1. AsBiSr (Cmcm), (001)-oriented surface, 10.8 Å slab: DFT-HSE06 (remark: doubtful: it includes the strain energy of another functional's geometry) surface energy 0.43 J/m2
2. AgPt8 (P-31m), (10-10)-oriented surface, 8.3 Å slab: DFT-PBEsol surface energy 2.37 J/m2
3. CaIn2Pd4 (I4/mcm), (101)-oriented surface, 11.6 Å slab: DFT-HSE06 (remark: doubtful: it includes the strain energy of another functional's geometry) surface energy 1.10 J/m2
4. Ba6InMg2 (Fmmm), (110)-oriented surface, 11.2 Å slab: vdW-DF3-opt1 (remark: doubtful: it includes the strain energy of another functional's geometry) surface energy 0.47 J/m2
5. AgCaSr (I4mm), (100)-oriented surface, 3.8 Å slab: DFT-r2SCAN surface energy 0.63 J/m2
6. Ag2HgSe4Si (I-42m), (100)-oriented surface, 14.6 Å slab: DFT-PBEsol surface energy 0.41 J/m2
7. AgZnPO4 (I-4), (100) surface, 12.8 Å film: r2SCAN+rVV10 surface energy 0.77 J/m2
8. CdO3Sr2 (Immm), (100)-oriented surface, 10.6 Å slab: DFT-PBEsol surface energy 1.25 J/m2
9. Zr3W3N4 (C2), (100) surface, 15.7 Å film: r2SCAN+SOC (remark: doubtful: it includes the strain energy of another functional's geometry) surface energy 2.04 J/m2
10. O4SbTl (Cmmm), (100)-oriented surface, 13.7 Å slab: TM (remark: doubtful: it includes the strain energy of another functional's geometry) surface energy 1.76 J/m2
11. PPd4 (I41/a), (001)-oriented surface, 11.1 Å slab: DFT-HSE06 (remark: doubtful: it includes the strain energy of another functional's geometry) surface energy 1.40 J/m2
12. Ag9Cu (Pmmm), (110)-oriented surface, 4.6 Å slab: DFT-r2SCAN surface energy 0.95 J/m2
13. GaInS2Se (Cm), (010)-oriented surface, 5.7 Å slab: PET-OMat-S+D3(BJ) (machine-learned potential) surface energy 0.57 J/m2
14. FeIr5 (Cm), (010) surface, 8.1 Å film: DFT-PBEsol surface energy 3.26 J/m2
15. InPtTh (P-62m), (10-10)-oriented surface, 13.0 Å slab: N12 (remark: doubtful: it includes the strain energy of another functional's geometry) surface energy 1.58 J/m2
16. FeNb8 (Fmmm), (010)-oriented surface, 9.7 Å slab: DFT (LDA) (remark: doubtful: it includes the strain energy of another functional's geometry) surface energy 2.63 J/m2